Relaxed structures from a DFT study of Ca on La's site next to Ca on La's site in LaAlO3 (R-3c)

They can include metastable forms and reference structures, such as a clean host or a free molecule. Learned potentials proposed many of the starting structures, and made any amorphous part.

A periodic cell (Al32Ca2La30O96, charge +1, net moment 3 μB), relaxed in HSE06:
160
Lattice="0 0 -13.0697 0 -12.3752 4.3566 -10.7172 6.1876 4.3566" pbc="T T T"
Al -0.003 -6.191 -10.887
O -2.846 0.042 -9.911
O -0.215 -4.608 -9.843
La -5.372 0.005 -9.78
O -1.307 -2.132 -9.714
Al 0 -3.093 -8.707
Al -8.044 1.546 -8.707
O -4.027 -3.988 -7.753
O -1.385 -8.664 -7.689
O -6.725 0.616 -7.694
O -1.378 0.603 -7.706
O -9.43 5.256 -7.686
La -2.675 -10.796 -7.634
O -4.074 -8.377 -7.612
O -2.489 -6.205 -7.597
La 0.001 -6.189 -7.622
O -6.719 -3.752 -7.567
O -1.371 -3.742 -7.58
O -5.147 -1.57 -7.597
La -8.039 -1.548 -7.622
La -2.674 -1.54 -7.609
O -9.411 0.88 -7.577
O -4.04 0.861 -7.587
La -10.687 3.076 -7.599
O -7.843 3.07 -7.588
La -5.35 3.086 -7.616
Al -2.68 -4.632 -6.551
Al -5.365 -0.012 -6.525
Al -0.005 0.004 -6.536
Al -8.042 4.638 -6.53
O -1.291 -10.153 -5.469
O -5.548 -7.708 -5.48
O -0.197 -7.707 -5.481
O -3.998 -5.512 -5.504
O -8.259 -3.085 -5.478
La -5.374 -3.101 -5.462
O -2.896 -3.069 -5.477
La -0.021 -3.09 -5.459
O -6.678 -0.898 -5.494
O -1.325 -0.88 -5.492
O -5.55 1.563 -5.469
O -9.342 3.748 -5.475
O -3.979 -9.887 -5.376
La -7.998 -7.74 -5.429
La -2.685 -7.729 -5.449
O -6.673 -5.257 -5.362
O -1.313 -5.253 -5.375
O -9.35 -0.607 -5.361
La -8.038 1.542 -5.433
La -2.699 1.54 -5.44
O -4.015 -0.648 -5.324
Al -2.67 -10.826 -4.366
Al -5.358 -6.185 -4.353
Al -8.044 -1.551 -4.355
Al -10.713 -6.14 -4.349
Al -2.669 -1.56 -4.325
Al -5.366 3.088 -4.341
O -6.726 -2.497 -3.366
O -1.35 -2.497 -3.372
O -4.052 -7.128 -3.341
La -8.027 -4.651 -3.259
La -2.677 -4.654 -3.297
O -4.09 2.123 -3.277
O -9.418 2.152 -3.334
La -8.04 4.64 -3.263
O -2.485 -9.312 -3.223
O -6.739 -6.854 -3.233
O -1.368 -6.851 -3.236
O -10.532 -4.673 -3.215
O -5.151 -4.671 -3.217
O -9.415 -2.21 -3.229
O -7.825 -0.025 -3.229
La -5.358 -0.026 -3.244
O -2.48 -0.028 -3.224
O -6.755 2.459 -3.215
O -10.512 4.617 -3.224
O -4.005 -2.268 -3.128
Al -2.677 -7.731 -2.177
Al -10.715 -3.088 -2.173
Al -5.407 -3.073 -2.165
Al -0.03 -3.134 -2.197
Al -8.047 1.548 -2.168
Al -2.667 1.526 -2.159
O -5.633 -1.492 -1.164
Ca -2.703 -1.506 -1.173
O -0.218 -10.804 -1.122
O -3.971 -8.636 -1.102
La -10.702 -6.169 -1.06
O -8.234 -6.166 -1.12
La -5.373 -6.205 -1.085
O -2.879 -6.139 -1.14
O -6.642 -4 -1.122
O -1.341 -3.939 -1.137
La -8.056 -1.559 -1.07
O -0.197 -1.509 -1.121
O -9.34 0.654 -1.126
O -8.28 3.124 -1.076
O -6.658 -8.355 -1.022
O -1.304 -8.333 -1.019
O -9.329 -3.71 -1.024
O -4 -3.686 -0.98
O -3.934 0.579 -1.031
O -6.656 0.969 -1.011
Al -0.006 -9.275 -0.005
Al -8.023 -4.632 0.015
Al -2.64 -4.622 0.025
Al -10.712 -0.002 -0.004
Al -5.405 -0.014 -0.019
O -6.767 -5.602 1.031
O -1.379 -5.606 1.007
O -4.106 -5.224 1.036
O -4.046 -0.967 0.984
O -9.399 -0.928 1.018
O -1.394 -0.718 1.012
O -6.758 3.701 1.036
La -0.025 -12.331 1.05
O -1.4 -9.933 1.11
La -2.674 -7.751 1.084
O -5.15 -7.746 1.116
O -9.431 -5.297 1.119
La -10.714 -3.089 1.091
O -7.844 -3.121 1.133
Ca -5.461 -3.134 1.14
O -10.51 1.52 1.122
La -8.026 1.537 1.103
O -5.152 1.513 1.133
O -2.402 -3.17 1.188
O -6.707 -0.653 1.153
O -9.45 4.046 1.215
Al -5.381 -6.16 2.161
Al -8.025 -1.559 2.18
Al -2.639 -1.587 2.151
Al -5.36 3.094 2.178
O -4.044 -2.355 3.128
O -2.896 -9.262 3.239
O -6.651 -7.092 3.237
O -1.302 -7.081 3.231
La -8.037 -4.618 3.249
O -5.57 -4.613 3.233
La -2.697 -4.617 3.241
O -9.359 -2.427 3.227
O -8.241 0.031 3.234
O -6.669 2.214 3.238
O -1.266 -11.392 3.328
La -5.373 -9.256 3.271
La -0.005 -9.256 3.262
O -3.963 -6.76 3.283
La -10.712 -0.02 3.264
O -9.372 2.481 3.35
O -9.35 -6.789 3.354
O -6.702 -2.151 3.378
Al -2.681 -7.72 4.346
Al -5.381 -3.081 4.326
Al -8.038 -7.711 4.37
La -5.351 -6.167 5.43
O -9.419 -4.033 5.37
O -7.817 -6.202 5.476
O -10.516 -1.578 5.487
Al -8.04 -4.648 6.53
O -9.346 -5.571 7.577

A periodic cell (Al32Ca2La30O96), relaxed in HSE06:
160
Lattice="0 0 -13.0697 0 -12.3752 4.3566 -10.7172 6.1876 4.3566" pbc="T T T"
O -1.409 -0.601 -11.928
Al -2.684 -1.546 -10.887
La -2.675 -4.635 -9.805
O -0.198 -4.634 -9.804
O -1.282 -2.171 -9.77
O -2.915 -0.009 -9.746
Al -0.005 -12.365 -8.705
Al -8.03 1.544 -8.698
O -1.425 -8.684 -7.657
O -4.071 -4.026 -7.653
O -5.137 -1.575 -7.655
O -6.701 0.576 -7.729
O -7.849 3.106 -7.66
O -9.435 5.272 -7.654
O -4.092 -8.347 -7.598
O -2.471 -6.197 -7.616
O -6.754 -3.709 -7.606
O -1.39 -3.729 -7.591
La -2.62 -1.583 -7.621
O -1.423 0.622 -7.625
O -9.434 0.912 -7.605
La -10.7 3.087 -7.621
O -4.114 1.058 -7.498
Al -5.257 -0.075 -6.691
Al -0.009 -9.297 -6.534
Al -2.67 -4.656 -6.535
Al -8.017 -4.61 -6.539
Al -10.692 0.011 -6.519
Al -8.036 4.6 -6.528
O -1.272 -10.232 -5.473
La -2.672 -7.731 -5.454
O -3.966 -5.56 -5.477
O -8.149 -2.991 -5.488
O -1.237 -0.94 -5.451
O -3.888 -0.653 -5.536
O -9.331 3.738 -5.479
O -3.956 -9.898 -5.419
O -5.561 -7.733 -5.434
O -0.2 -7.749 -5.442
O -1.281 -5.281 -5.411
O -6.633 -5.248 -5.409
La -10.706 -3.093 -5.441
La -5.313 -3.122 -5.403
O -2.855 -3.118 -5.431
O -6.608 -0.808 -5.428
O -9.312 -0.607 -5.395
La -2.631 1.519 -5.417
Ca -8.252 1.606 -5.418
La -10.705 6.176 -5.45
O -6.16 0.58 -5.198
Al -5.359 -6.179 -4.356
Al -0.003 -6.189 -4.352
Al -2.696 -1.534 -4.357
Al -10.705 3.09 -4.361
Al -2.681 -10.813 -4.343
Al -8.089 -1.514 -4.284
O -4.141 2.109 -3.379
O -2.448 -9.252 -3.3
La -5.396 -9.212 -3.331
O -4.082 -7.106 -3.29
O -10.524 -4.648 -3.261
La -8.036 -4.645 -3.257
O -5.161 -4.634 -3.275
La -2.666 -4.636 -3.26
O -6.786 -2.495 -3.302
O -1.417 -2.472 -3.274
O -9.475 -2.204 -3.254
O -4.102 -2.154 -3.262
La -10.69 0.02 -3.266
O -2.457 0.004 -3.28
O -9.435 2.182 -3.292
O -10.538 4.641 -3.268
La -8.064 4.621 -3.262
O -6.747 -6.818 -3.222
O -1.403 -6.794 -3.215
O -7.885 -0.054 -3.177
O -6.738 2.53 -3.214
Ca -5.366 -0.016 -3.077
Al -2.687 -7.757 -2.181
Al -5.361 -3.066 -2.191
Al -0.008 -3.092 -2.173
Al -8.014 1.533 -2.208
Al -2.71 1.535 -2.199
Al -10.71 6.183 -2.173
O -4.027 -8.808 -1.172
O -0.17 -10.832 -1.077
O -6.596 -8.481 -1.085
O -1.298 -8.374 -1.052
O -8.191 -6.22 -1.075
La -5.373 -6.156 -1.096
O -2.912 -6.24 -1.051
La -0.001 -6.182 -1.093
O -6.626 -4.026 -1.116
O -1.281 -4.044 -1.122
O -9.303 -3.732 -1.07
O -3.95 -3.728 -1.081
O -5.551 -1.561 -1.066
La -8.033 -1.524 -1.098
La -2.697 -1.538 -1.108
O -0.193 -1.536 -1.083
O -9.328 0.64 -1.098
O -3.948 0.624 -1.11
La -10.708 3.077 -1.077
O -8.232 3.093 -1.085
La -5.381 3.068 -1.067
O -6.64 0.931 -1.038
Al -0.001 -9.281 0.005
Al -8.033 -4.645 0.005
Al -2.683 -4.635 0.006
Al -5.358 0.001 -0.012
Al -5.352 -9.157 0.124
O -1.414 -9.901 1.118
O -5.108 -7.667 1.08
La -2.622 -7.712 1.116
O -6.765 -5.565 1.071
O -1.402 -5.559 1.07
O -9.454 -5.267 1.103
O -4.084 -5.216 1.134
La -10.706 -3.095 1.078
O -7.85 -3.101 1.098
La -5.358 -3.083 1.082
O -2.467 -3.074 1.068
O -9.446 -0.931 1.058
O -4.084 -0.911 1.069
O -6.764 -0.619 1.118
La -2.677 1.541 1.081
O -10.528 1.553 1.091
La -8.048 1.553 1.079
O -5.164 1.553 1.086
O -6.765 3.725 1.062
O -9.447 4.029 1.116
Al -5.353 -6.166 2.189
Al -8.044 -1.546 2.171
O -2.908 -9.275 3.233
O -6.616 -7.125 3.236
O -1.271 -7.122 3.238
O -3.957 -2.497 3.217
O -8.247 0.007 3.25
La -5.386 0.008 3.209
O -6.643 2.179 3.22
O -1.277 -11.44 3.295
O -9.289 -6.807 3.278
O -3.942 -6.782 3.302
La -8.04 -4.636 3.267
O -5.569 -4.644 3.279
O -9.319 -2.459 3.251
O -6.64 -2.163 3.291
O -9.324 2.476 3.295
La -8.062 4.643 3.263
Al -5.357 -3.103 4.346
Al -8.032 -7.73 4.351
Al -2.683 -7.733 4.355
O -7.843 -6.176 5.445
La -5.356 -6.182 5.436
O -9.442 -3.999 5.435
O -10.535 -1.543 5.448
La -8.068 -1.517 5.416
La -10.709 -6.187 5.453
Al -5.362 -9.276 6.527
O -9.3 -5.515 7.613

A periodic cell (Al32Ca2La30O96, charge -1, net moment 1 μB), relaxed in HSE06:
160
Lattice="0 0 -13.0697 0 -12.3752 4.3566 -10.7172 6.1876 4.3566" pbc="T T T"
O -1.393 -0.611 -11.919
O -0.231 -4.636 -9.819
O -2.909 0.01 -9.827
O -1.322 -2.164 -9.721
Al -0.004 -3.099 -8.719
Al -2.683 1.548 -8.72
O -4.023 -3.979 -7.755
O -1.386 -8.659 -7.681
O -6.741 0.616 -7.686
O -1.387 0.614 -7.688
O -9.43 5.256 -7.686
La -2.662 -10.819 -7.633
O -4.067 -8.352 -7.577
O -2.466 -6.188 -7.626
O -6.723 -3.729 -7.564
O -1.362 -3.72 -7.561
O -5.131 -1.546 -7.638
La -2.67 -1.545 -7.613
O -9.422 0.918 -7.58
O -4.065 0.927 -7.576
O -7.822 3.087 -7.618
Al -2.672 -4.633 -6.553
Al 0 -9.281 -6.538
Al -5.357 0 -6.537
Al -8.042 4.64 -6.538
O -1.296 -10.199 -5.496
O -5.576 -7.726 -5.457
O -0.217 -7.729 -5.456
O -3.994 -5.545 -5.533
O -8.259 -3.085 -5.466
O -2.898 -3.087 -5.471
O -6.652 -0.925 -5.506
O -1.3 -0.924 -5.507
O -5.573 1.549 -5.452
O -9.343 3.718 -5.503
La -0.001 -12.366 -5.449
O -3.973 -9.884 -5.388
La -2.686 -7.723 -5.449
O -6.664 -5.257 -5.385
O -1.302 -5.264 -5.391
La -5.363 -3.097 -5.441
La -0.008 -3.097 -5.445
O -9.337 -0.606 -5.384
O -3.974 -0.619 -5.398
La -8.043 1.548 -5.447
La -2.685 1.538 -5.435
Al -5.363 -6.185 -4.364
Al -8.037 -1.548 -4.359
Al -2.68 -1.551 -4.343
Al -5.366 3.084 -4.349
O -1.375 -2.49 -3.351
La -5.354 -9.276 -3.266
O -2.463 -9.285 -3.261
O -4.06 -7.123 -3.336
O -5.141 -4.653 -3.269
O -10.506 -4.648 -3.26
La -8.032 -4.644 -3.27
O -6.741 -2.492 -3.345
La -10.715 0.003 -3.274
O -7.811 -0.01 -3.264
La -5.338 -0.048 -3.254
O -2.464 0.001 -3.277
La -0.01 -0.015 -3.251
O -4.095 2.12 -3.267
O -9.419 2.153 -3.339
O -10.498 4.637 -3.266
O -6.746 -6.817 -3.222
O -1.376 -6.815 -3.218
La -2.679 -4.622 -3.247
O -9.423 -2.175 -3.222
O -4.069 -2.184 -3.239
O -6.759 2.478 -3.226
Al -2.677 -7.736 -2.179
Al -5.34 -3.088 -2.155
Al -0.016 -3.083 -2.177
Al -8.036 1.543 -2.186
Al -2.663 1.512 -2.162
O -6.665 -4.03 -1.164
O -1.284 -4.041 -1.153
Ca -2.666 -1.638 -1.157
O -0.226 -10.825 -1.102
O -3.965 -8.677 -1.122
O -8.262 -6.186 -1.099
La -5.361 -6.161 -1.082
O -2.9 -6.19 -1.104
La -0.006 -6.189 -1.095
La -8.037 -1.574 -1.082
O -5.628 -1.527 -1.128
O -0.229 -1.544 -1.105
O -3.921 0.534 -1.05
O -9.329 0.624 -1.149
O -8.257 3.098 -1.1
O -6.652 -8.352 -1.039
O -1.296 -8.349 -1.034
O -9.339 -3.714 -1.033
O -3.97 -3.715 -1.048
O -6.638 0.949 -1.042
Al -0.003 -9.287 -0.005
Al -8.023 -4.631 0.004
Al -2.698 -4.61 -0.009
Al -10.713 0.001 -0.006
Al -5.396 -0.018 -0.025
Al -0.025 -0.014 -0.018
O -6.752 -5.596 1.023
O -1.386 -5.589 1.018
Ca -5.366 -3.179 1.001
O -9.403 -0.929 1.019
O -4.045 -0.946 0.993
O -6.743 3.706 1.028
O -1.4 -9.902 1.129
La -8.034 -7.733 1.083
O -5.142 -7.75 1.097
La -2.676 -7.726 1.08
O -9.424 -5.262 1.137
O -4.063 -5.273 1.131
La -10.709 -3.091 1.089
O -7.807 -3.104 1.093
O -2.41 -3.121 1.116
La -0.002 -3.091 1.052
O -10.493 1.542 1.087
O -5.134 1.532 1.098
La -8.037 1.55 1.094
O -9.42 4.017 1.137
O -6.715 -0.616 1.157
Al -10.715 -6.187 2.178
Al -5.36 -6.169 2.163
Al -0.005 -6.185 2.172
Al -8.014 -1.566 2.167
Al -2.641 -1.568 2.157
Al -5.357 3.093 2.175
O -4.049 -2.398 3.09
O -6.652 -7.113 3.213
O -1.3 -7.116 3.21
La -8.029 -4.625 3.241
La -2.709 -4.629 3.209
O -9.349 -2.468 3.202
O -8.254 0.013 3.248
O -6.653 2.178 3.219
O -1.262 -11.406 3.314
La -5.369 -9.261 3.264
O -2.906 -9.295 3.271
La -0.003 -9.281 3.261
O -9.333 -6.801 3.321
O -3.976 -6.808 3.316
O -5.58 -4.646 3.268
La -5.38 -0.006 3.282
O -9.33 2.481 3.317
O -6.707 -2.153 3.377
Al -5.379 -3.084 4.31
Al -8.041 -7.73 4.352
Al -2.682 -7.731 4.351
Al -8.04 1.548 4.352
O -7.814 -6.195 5.45
La -5.352 -6.169 5.426
O -9.421 -4.028 5.379
La -8.036 -1.553 5.44
O -10.499 -1.558 5.454
Al -8.039 -4.644 6.527
La -8.047 -7.728 7.618
O -9.331 -5.567 7.568

A periodic cell (Al32Ca2La30O96, charge +1, net moment 3 μB), relaxed in DD-r2SCAN (22.6% exact exchange):
160
Lattice="0 0 -13.0462 0 -12.3347 4.3487 -10.6821 6.1673 4.3487" pbc="T T T"
O -2.804 0.046 -9.899
O -0.167 -4.584 -9.843
La -5.355 0.003 -9.761
O -1.312 -2.149 -9.696
Al -0.011 -12.283 -8.68
O -1.359 -8.608 -7.681
O -4.001 -3.952 -7.733
O -6.684 0.644 -7.684
O -1.354 0.63 -7.7
O -9.395 5.261 -7.676
La -2.663 -10.754 -7.619
O -4.036 -8.403 -7.605
O -2.525 -6.196 -7.57
La 0 -6.168 -7.61
O -6.679 -3.784 -7.563
O -1.348 -3.781 -7.581
O -5.175 -1.572 -7.574
La -2.67 -1.535 -7.601
O -9.358 0.828 -7.576
O -4.009 0.817 -7.582
La -10.663 3.061 -7.582
O -7.863 3.051 -7.565
La -5.333 3.077 -7.604
Al -2.671 -4.619 -6.541
Al -5.346 -0.011 -6.516
Al -0.005 0.003 -6.531
Al -8.017 4.621 -6.521
O -1.303 -10.076 -5.454
O -5.485 -7.674 -5.486
O -0.15 -7.676 -5.483
O -4.002 -5.447 -5.482
O -8.198 -3.076 -5.479
La -5.35 -3.091 -5.457
O -2.839 -3.051 -5.483
La -0.014 -3.079 -5.455
O -6.675 -0.853 -5.477
O -1.34 -0.827 -5.478
O -5.488 1.568 -5.474
O -9.326 3.785 -5.455
O -3.985 -9.885 -5.363
La -7.957 -7.717 -5.423
La -2.671 -7.706 -5.44
O -6.671 -5.27 -5.35
O -1.326 -5.266 -5.365
O -9.336 -0.634 -5.352
La -8.009 1.536 -5.427
La -2.686 1.539 -5.435
O -4.017 -0.672 -5.322
Al -2.662 -10.793 -4.36
Al -5.338 -6.164 -4.346
Al -2.662 -1.553 -4.323
Al -8.019 -1.547 -4.349
Al -10.681 3.084 -4.345
Al -5.346 3.079 -4.336
O -6.692 -2.468 -3.365
O -1.319 -2.453 -3.379
O -4.018 -7.074 -3.341
La -8.002 -4.635 -3.256
La -2.665 -4.637 -3.301
La -5.338 -0.012 -3.25
O -9.367 2.171 -3.336
O -4.052 2.152 -3.288
La -8.014 4.625 -3.255
O -2.519 -9.29 -3.208
O -6.699 -6.88 -3.241
O -1.338 -6.879 -3.241
O -10.536 -4.661 -3.202
O -5.175 -4.664 -3.196
O -9.365 -2.246 -3.234
O -7.84 -0.036 -3.211
O -2.515 -0.038 -3.209
O -6.71 2.401 -3.221
O -10.521 4.59 -3.206
O -3.973 -2.304 -3.144
Al -2.665 -7.702 -2.176
Al -10.674 -3.076 -2.171
Al -5.387 -3.052 -2.176
Al -0.028 -3.127 -2.207
Al -8.021 1.543 -2.167
Al -2.661 1.521 -2.157
O -2.821 -6.095 -1.159
O -5.563 -1.468 -1.191
Ca -2.712 -1.477 -1.188
O -0.169 -10.758 -1.137
O -3.978 -8.552 -1.097
La -10.665 -6.153 -1.063
La -5.356 -6.192 -1.083
O -8.157 -6.133 -1.139
O -6.609 -3.937 -1.094
O -1.373 -3.841 -1.127
La -8.015 -1.552 -1.072
O -0.161 -1.503 -1.136
O -9.33 0.699 -1.117
O -8.21 3.121 -1.094
O -6.654 -8.354 -1.02
O -1.32 -8.332 -1.014
O -9.303 -3.723 -1.026
O -3.995 -3.679 -0.979
O -3.939 0.634 -1.029
O -6.659 0.94 -1.003
Al -0.005 -9.244 -0.007
Al -7.991 -4.619 0.014
Al -2.631 -4.606 0.036
Al -10.673 -0.005 -0.008
Al -5.386 -0.008 -0.033
La -0.03 -12.291 1.034
O -6.727 -5.558 1.028
O -1.344 -5.559 0.992
O -4.073 -5.262 1.028
O -9.337 -0.894 1.009
O -4.016 -0.948 0.972
O -1.396 -0.749 0.995
O -6.709 3.713 1.026
O -1.375 -9.945 1.095
O -5.176 -7.732 1.125
La -2.669 -7.723 1.082
O -9.381 -5.329 1.1
La -10.676 -3.08 1.085
O -7.863 -3.124 1.144
O -6.644 -0.714 1.138
O -10.525 1.502 1.132
La -8.001 1.534 1.097
O -5.175 1.492 1.145
O -2.437 -3.174 1.208
Ca -5.457 -3.145 1.165
O -9.389 3.986 1.204
Al 0.001 -6.172 2.176
Al -5.356 -6.141 2.154
Al -7.992 -1.556 2.174
Al -2.627 -1.588 2.156
Al -5.338 3.08 2.171
O -4.044 -2.312 3.138
O -2.839 -9.22 3.216
O -6.648 -7.026 3.237
O -1.316 -7.009 3.231
La -8.006 -4.611 3.246
O -5.508 -4.591 3.213
La -2.692 -4.61 3.239
O -9.348 -2.367 3.229
O -8.16 0.04 3.211
O -6.668 2.256 3.239
O -1.279 -11.385 3.319
La -5.349 -9.226 3.262
La -0.007 -9.229 3.251
O -9.338 -6.796 3.346
O -3.972 -6.775 3.288
La -10.67 -0.024 3.257
O -9.369 2.44 3.346
O -6.697 -2.181 3.37
Al -2.672 -7.695 4.337
Al -5.357 -3.072 4.316
Al -8.014 -7.691 4.362
Al -8.018 1.541 4.353
La -5.335 -6.152 5.418
O -9.37 -3.996 5.356
La -8.012 -1.547 5.437
O -7.829 -6.191 5.473
O -10.522 -1.583 5.488
Al -8.014 -4.639 6.515
O -9.341 -5.537 7.563

A periodic cell (Al32Ca2La30O96), relaxed in DD-r2SCAN (22.6% exact exchange):
160
Lattice="0 0 -13.0462 0 -12.3347 4.3487 -10.6821 6.1673 4.3487" pbc="T T T"
O -1.39 -0.626 -11.91
O -0.166 -4.625 -9.782
O -1.294 -2.2 -9.763
O -2.87 -0.014 -9.725
Al -0.005 -12.324 -8.692
Al -8.008 1.54 -8.685
O -6.668 0.618 -7.704
O -7.865 3.102 -7.657
O -1.402 -8.616 -7.643
O -4.06 -8.35 -7.584
O -2.506 -6.17 -7.615
O -4.045 -3.974 -7.633
O -6.717 -3.728 -7.596
O -1.373 -3.74 -7.58
O -5.167 -1.562 -7.649
La -2.617 -1.577 -7.612
O -1.4 0.656 -7.612
O -9.389 0.884 -7.592
La -10.669 3.078 -7.609
O -9.39 5.294 -7.634
O -4.083 1.022 -7.484
Al -5.25 -0.073 -6.675
Al -0.009 -9.266 -6.527
Al -7.992 -4.595 -6.531
Al -2.663 -4.639 -6.526
Al -10.658 0.012 -6.512
Al -8.011 4.584 -6.52
O -1.288 -10.169 -5.471
O -3.968 -5.516 -5.468
O -8.076 -2.982 -5.475
O -1.256 -0.908 -5.45
O -3.904 -0.684 -5.52
O -9.317 3.747 -5.475
O -3.964 -9.907 -5.417
O -5.505 -7.713 -5.423
La -2.664 -7.708 -5.446
O -0.163 -7.729 -5.429
O -6.629 -5.269 -5.409
O -1.293 -5.3 -5.414
La -10.675 -3.082 -5.436
La -5.298 -3.109 -5.4
O -2.81 -3.11 -5.418
O -6.592 -0.77 -5.422
O -9.295 -0.644 -5.401
Ca -8.221 1.603 -5.412
La -10.672 6.158 -5.443
O -6.123 0.613 -5.183
Al -5.343 -6.161 -4.351
Al -2.688 -1.53 -4.35
Al -10.672 3.079 -4.357
Al -2.673 -10.778 -4.339
Al -0.003 -6.17 -4.35
Al -8.058 -1.506 -4.281
O -4.116 2.131 -3.37
La -5.384 -9.193 -3.324
O -2.479 -9.219 -3.305
O -4.058 -7.052 -3.278
O -10.53 -4.625 -3.268
La -8.011 -4.626 -3.256
O -5.185 -4.616 -3.278
La -2.66 -4.621 -3.259
O -6.745 -2.442 -3.292
O -1.394 -2.428 -3.267
O -4.068 -2.178 -3.253
La -10.658 0.02 -3.265
O -2.485 0.006 -3.282
O -9.393 2.21 -3.284
O -10.54 4.631 -3.274
La -8.04 4.605 -3.26
O -6.714 -6.822 -3.219
O -1.385 -6.799 -3.215
O -9.422 -2.222 -3.249
O -7.895 -0.037 -3.197
O -6.706 2.505 -3.201
Ca -5.345 -0.025 -3.078
Al -2.68 -7.734 -2.182
Al -5.345 -3.057 -2.189
Al -0.008 -3.083 -2.173
Al -7.989 1.53 -2.21
Al -2.703 1.526 -2.198
Al -10.676 6.162 -2.174
O -4.029 -8.762 -1.172
La -2.618 -10.821 -1.06
O -0.137 -10.802 -1.071
O -6.596 -8.499 -1.093
O -1.309 -8.383 -1.061
O -8.127 -6.208 -1.067
La -0.001 -6.161 -1.094
La -5.355 -6.135 -1.099
O -6.625 -3.986 -1.121
O -1.296 -4.004 -1.125
O -9.293 -3.761 -1.078
O -3.957 -3.755 -1.085
O -5.495 -1.561 -1.061
La -8.004 -1.519 -1.1
La -2.688 -1.534 -1.107
O -0.154 -1.536 -1.076
O -3.953 0.645 -1.113
O -9.312 0.66 -1.104
O -6.633 0.889 -1.05
La -10.674 3.069 -1.08
O -8.173 3.075 -1.074
La -5.363 3.055 -1.071
O -2.87 -6.226 -1.047
Al -0.002 -9.25 0.001
Al -8.009 -4.63 0.001
Al -2.676 -4.622 0.003
Al -5.342 0 -0.017
Al -5.347 -9.134 0.118
O -1.396 -9.894 1.113
La -2.622 -7.689 1.107
O -5.133 -7.64 1.063
O -6.726 -5.505 1.072
O -1.383 -5.508 1.067
O -9.406 -5.276 1.102
O -4.054 -5.23 1.131
La -10.674 -3.084 1.074
O -7.863 -3.083 1.081
La -5.342 -3.076 1.078
O -2.5 -3.061 1.057
O -9.401 -0.89 1.059
O -4.056 -0.874 1.071
O -6.727 -0.644 1.114
La -8.024 1.547 1.073
La -2.671 1.538 1.076
O -10.532 1.552 1.076
O -5.186 1.551 1.074
O -6.726 3.75 1.062
O -9.4 3.989 1.115
Al -5.337 -6.148 2.18
Al -8.018 -1.542 2.164
Al -2.677 -1.542 2.176
O -2.862 -9.252 3.23
O -6.616 -7.074 3.223
O -1.284 -7.071 3.227
O -3.961 -2.461 3.211
O -9.305 -2.427 3.239
La -5.367 0.007 3.203
O -6.641 2.198 3.21
O -1.289 -11.44 3.28
O -9.28 -6.823 3.266
O -3.949 -6.802 3.285
La -8.012 -4.623 3.257
O -5.511 -4.635 3.277
La -2.668 -4.622 3.257
O -6.635 -2.194 3.275
O -8.183 0 3.25
O -9.312 2.428 3.279
La -8.034 4.628 3.255
Al -8.007 -7.706 4.34
Al -2.676 -7.708 4.344
Al -5.341 -3.093 4.336
La -10.676 -6.169 5.442
O -7.857 -6.152 5.425
La -5.341 -6.164 5.424
O -9.396 -3.948 5.428
O -10.536 -1.533 5.427
La -8.044 -1.511 5.404
Al -5.346 -9.247 6.512
O -9.287 -5.467 7.596
